r2SCAN, harmonic run on hexagonal N2Ti3Zn [P6_3/mmc] finished: highest phonon frequency calculated with r2SCAN = 620 cm^-1, softest cell-doubling zone-boundary phonon in r2SCAN (imaginary frequencies given as negative) = 40 cm^-1, upper-to-lower edge frequency ratio of the lowest phonon band gap (r2SCAN, 1 if no gap) = 1.33, single-axis r.m.s. atomic displacement √⟨u²⟩ of Zn at T = 0 K (r2SCAN meta-GGA) = 0.0497 Å, Zn phonon band center from r2SCAN = 122 cm^-1, zinc mean force constant ⟨F⟩ calculated with r2SCAN = 68 N/m